DFT results

compound  space group  case  observed  theory  remark  bulk modulus [GPa]
Al<sub>3</sub>CeNiPd  P6<sub>3</sub>/mmc  -  -  PET-OMat-S (machine-learned potential)  -  107
β-LiPb  Pm-3m  -  -  MACE-MPA-0 (machine-learned potential)  -  30
SiSe2  P3221  -  -  PBEsol  -  28
BaGeSi  R3m  -  -  PET-OMAD-S (machine-learned potential)  -  46
rutile GeO2  P42/mnm  -  bulk modulus = 265 GPa (rutile type, K' fixed at 4, high-pressure X-ray diffraction)  PBE  doubtful  202
TaNbP2  Imm2  -  -  PET-OMAD-S (machine-learned potential)  -  189
AlB<sub>2</sub>N<sub>2</sub>P  P3m1  -  -  PBE  -  204
rock-salt CHf  -  -  bulk modulus = 241 GPa (298 K)  PBEsol  -  256
BaPd<sub>4</sub>Sb<sub>4</sub>Sr  C2/m  -  -  PET-OMAD-S (machine-learned potential)  -  72
AsGaInSb  R3m  -  -  LDA  -  57
Fe<sub>5</sub>Ni  C2/m  -  -  PET-OMat-S (machine-learned potential)  -  152
SSeSn  P3m1  constrained to the GeSSe lattice  -  PBE+D3(BJ)  -  73
O<sub>6</sub>PbSrTi<sub>2</sub>  Fm-3m  constrained to the BaSrTi<sub>2</sub>O<sub>6</sub> lattice  -  SevenNet-0 (machine-learned potential)  -  152
MnZn3  Pm-3m  -  -  PBEsol  not the ground state  103
CdHgSeTe  P3m1  -  -  Stillinger-Weber (force field)  -  47
beta-Sn3N4  P63/m  -  Sn3N4 (γ, spinel, Fd-3m): bulk modulus = 149 GPa (equation of state)  PET-OMat-S+D3(BJ) (machine-learned potential)  -  112